Calculated properties

Task: estimate the LAK on r2SCAN geometries result for an In atom (with a share of the trapped electrons; neighbours O at 2.18, 2.19, 2.28, 2.31 and 2.52 Å; nearest metal In at 2.91 Å; 1.89 Å from the defect) at an O vacancy with one H 2.5 Å away (charge -1; as H on metal; the missing O was bonded to 2 In, 1 Ga and 1 Zn; the metals nearest to the vacant site are In at 1.8 Å, In at 1.9 Å, In at 2.7 Å, In at 3.3 Å and Ga at 3.6 Å) in a-In–Ga–Zn–O with cation ratio In:Ga:Zn = 5:1:3 (remark: such values missed their lab check, which had only other elements; a learned potential made the glass; it may ionize in a larger cell; metals trap two of the electrons, and in HSE06 such forms are almost never as stable as charge +1; the sign means little, as η is near 1).
Answer: ¹¹⁵In quadrupolar coupling constant C_Q -250 MHz and η$_{Q}$ 0.87

Task: estimate the RPBE//r2SCAN+rVV10 result for the reaction 1/2 O2(g) → O(surface) on tantalum (110) surface, bare before adsorption, with 13.0 × 10¹⁴ O atoms/cm² adsorbed (0.92 nm² surface cell) (remark: r2SCAN+rVV10 missed its lab check).
Answer: average ΔE of reaction over the coverage range from zero to the present coverage -4.17 eV and average reaction energy from 9.8 per nm² to this coverage -3.53 eV

Task: estimate the DFT-r2SCAN result for a Zn atom (neighbours O at 1.92, 1.95 and 1.97 Å; H at 1.81 Å; nearest metal Zn at 3.06 Å; 1.81 Å from the defect) at interstitial H (charge -1; as H on metal; nearest metals Zn at 1.8 Å, In at 1.9 Å, Zn at 2.3 Å, Zn at 2.9 Å and In at 3.5 Å) in amorphous InZnO_x (In/Zn = 2/1) (remark: such values missed their lab check; a learned potential made the glass; usually not the lowest form at this charge).
Answer: nuclear quadrupole coupling constant C_Q of ⁶⁷Zn 27.1 MHz and η$_{Q}$ 0.60

Q: What does r2SCAN with HSE06 band edges give for Ni$_{\mathrm{Ga}}$ in luzonite Ga$_{0.75}$Al$_{0.25}$As in P$\bar{4}$3m (ordered alloy, at the chemical-potential limit that minimizes the defect formation energy, μ_Ni = -0.36 eV and μ_Ga = -0.67 eV referenced to the elements) (remark: not converged with the cell's size; not checked against measurements)?
A: The formation energy (charge +1, Fermi level at VBM) is 1.78 eV.

Q: What does r2SCAN with semicore states give for an O atom (bonded to 1 Ga and 2 Zn at 1.84 to 1.92 Å) in amorphous GaZnO_x (Ga/Zn = 1/1) (quenched sample no. 6, free of defects) (remark: such values missed their lab check; a learned potential made the glass)?
A: The ¹⁷O quadrupole coupling C_Q (eQV_zz/h) is 5.03 MHz.

Q: What does DFT (LDA) give for a bilayer of GaSe-type GaInS2 (S-Ga-In-S from the bottom) sliding from AbbA BccB to AbbA CaaC stacking (stacking written from the bottom layer up, anion sites capitalized) (remark: not checked against measurements)?
A: The a (fixed at the monolayer value) is 3.660 Å, the change in the electrostatic potential jump, upper minus lower vacuum is 23.1 mV, the out-of-plane 2D switchable polarisation (magnitude of ΔP$_{z}$/2) is 0.102 pC/m, the sliding barrier (out of AbbA BccB stacking) is 18.38 meV per unit cell, the sliding barrier per area (out of AbbA BccB stacking) is 1.584 meV/Å² and the sliding barrier (out of AbbA CaaC stacking) is 13.88 meV per unit cell.

Task: estimate the DFT-HSE06 result for O-vacancy defect in a-In-Ga-Zn-O of metal composition In:Ga:Zn = 1:2:1 (atomic) (remark: a learned potential made the glass; not checked against measurements; the RPA puts such levels lower in energy).
Answer: standard deviation among sites of the thermodynamic charge transition level (+2/0) 0.41 eV and standard deviation among sites of the charge-state transition level (+2/0), after any energetically downhill hop in either charge state 0.30 eV

Q: What does HISS give for interstitial N in HfZrO4 in Pc (net spin 0 μB at charge +5 and 1 μB at charge +4, in a metastable form at charge +4) (remark: one charge is never the lowest (negative U); an unsure charge correction; a lower structure may be missing; such values missed their lab check)?
A: The vertical emission energy for radiative electron capture at charge state +5 is 0.62 eV.

Task: estimate the r2SCAN+rVV10 result for a loss peak (mostly the O-H stretch of hydrogen-bonded OH bonded to two La) in the infrared difference spectrum (after less before, reacting groups only, field normal to the surface, 20 cm-1 line width) of the step O-H* + MoO2Cl2 → O-MoO2Cl* + HCl on hydroxylated (0001) surface of hexagonal La$_{2}$O$_{3}$ with 10.0 OH groups per square nanometer (cell area 1.2 nm²) (remark: such values missed their lab check in r2SCAN+rVV10; one of several forms of this termination; the product may have lower forms).
Answer: harmonic vibrational wavenumber ν̃ 3675 1/cm

Task: estimate the rev-vdW-DF2 result for the band of the O-H stretch of hydrogen-bonded OH bonded to Hf (one mode per cell) at the reacting site before the step O-Hf(C5H5)(OH)2* + H2O → O-Hf(OH)3* + CpH (earlier: HfCp(NMe2)3 binds at O-H and loses NMe2 as HNMe2, then H2O replaces the grafted group's NMe2 with OH, releasing HNMe2 (twice)) on hydroxylated (101) face of α-cristobalite SiO$_{2}$ with 4.9 OH nm⁻² present as single silanols (cell area 1.6 nm²) (remark: such values missed their lab check in r2SCAN+rVV10).
Answer: harmonic vibrational wavenumber ν̃ 3544 1/cm

Task: estimate the r2SCAN on HSE06 geometries result for La on Zr's site next to interstitial H in ZrSiO4 in I41/amd (charge +2, spin 1, about C1 symmetry, nucleus: O with 1 Si at 1.64 Å and 2 Zr at 2.15 to 2.79 Å, with the most spin) (remark: the defect's images may have set the spin's place; in a test radical the isotropic part was over 25% off the all-electron value).
Answer: isotropic hyperfine interaction with the oxygen-17 nucleus -33.0 MHz and anisotropic part b of the ¹⁷O hyperfine interaction (A∥ = a$_{iso}$ + 2b) -42.7 MHz

Q: What does binary-encounter-Bethe (BEB) theory on G0W0 levels//ωB97X-D3(BJ) give for gaseous FeCl2(CO)2 (name: dicarbonyldichloroiron) (remark: not checked against measurements)?
A: The total ionisation cross section σ$_{ion}$ for 10 eV electrons is 0.0190 Å², the total ionisation cross section σ$_{ion}$ for 12 eV electrons is 0.481 Å², the total ionisation cross section σ$_{ion}$ for 15 eV electrons is 2.25 Å², the total ionisation cross section σ$_{ion}$ for 20 eV electrons is 5.18 Å², the total ionisation cross section σ$_{ion}$ for 30 eV electrons is 10.0 Å² and the total ionisation cross section σ$_{ion}$ for 50 eV electrons is 14.4 Å².